| Compound | Symmetry | System | Method | Remark | Result |
|---|---|---|---|---|---|
| InWO4 | Cmmm | calculated at 300 K | r2SCAN+U | - | phonon thermal conductivity (κph) 27 W m⁻¹ K⁻¹; isotopically pure lattice thermal conductivity 28 W m⁻¹ K⁻¹; lattice contribution to the thermal conductivity with 100 nm grains 16 W m⁻¹ K⁻¹; thermal diffusivity due to phonons 11 mm²/s; isochoric volumetric heat capacity 2.59 MJ/(m³ K); heat-capacity-weighted phonon–phonon linewidth in per cent of frequency 1.2 |
| NaLi2AcBi2 | P-3m1 | calculated at 300 K | r2SCAN+rVV10 | - | κ_lat (a axis) 4.7 W m⁻¹ K⁻¹; κL along b 4.7 W m⁻¹ K⁻¹; κL along c 3.3 W m⁻¹ K⁻¹ |
| La3MnGaS7 | P63 | at 600 K | r²SCAN | - | κ_lat (a axis) 0.92 W m⁻¹ K⁻¹; κL along b 0.92 W m⁻¹ K⁻¹; κL along c 1.3 W m⁻¹ K⁻¹ |
| LiHoO2 | P2_1/c | calculated at 300 K | r²SCAN | - | κ_lat (a axis) 6.9 W m⁻¹ K⁻¹; κL along b 6.6 W m⁻¹ K⁻¹; κL along c 5.9 W m⁻¹ K⁻¹ |
| Gd2Hf2O5S2 | I4/mmm | calculated at 600 K | r²SCAN | - | phonon thermal conductivity (κph) 3.4 W m⁻¹ K⁻¹; isotopically pure lattice thermal conductivity 3.4 W m⁻¹ K⁻¹; lattice contribution to the thermal conductivity with 100 nm grains 2.6 W m⁻¹ K⁻¹; thermal diffusivity due to phonons 1.5 mm²/s; isochoric volumetric heat capacity 2.35 MJ/(m³ K); heat-capacity-weighted phonon–phonon linewidth in per cent of frequency 5.5 |
| MAB phase manganese aluminum boride | - | calculated at 600 K | r²SCAN | metallic, and in good metals electrons carry most of the heat; the lattice part leaves out scattering by electrons, so may be too high | κ_lat (a axis) 19 W m⁻¹ K⁻¹; κL along b 14 W m⁻¹ K⁻¹; κL along c 13 W m⁻¹ K⁻¹ |
| CoRu | Pmma | calculated at 300 K | r²SCAN | metallic, and in good metals electrons carry most of the heat; the lattice part leaves out scattering by electrons, so may be too high | phonon thermal conductivity (κph) 20 W m⁻¹ K⁻¹; isotopically pure lattice thermal conductivity 22 W m⁻¹ K⁻¹; lattice contribution to the thermal conductivity with 100 nm grains 15 W m⁻¹ K⁻¹; thermal diffusivity due to phonons 6.2 mm²/s; isochoric volumetric heat capacity 3.17 MJ/(m³ K); heat-capacity-weighted phonon–phonon linewidth in per cent of frequency 0.54 |
| Ba3Se2S | C2/c | at 300 K | r2SCAN+rVV10 | - | κ_lat (a axis) 5.0 W m⁻¹ K⁻¹; κL along b 4.5 W m⁻¹ K⁻¹; κL along c 5.1 W m⁻¹ K⁻¹ |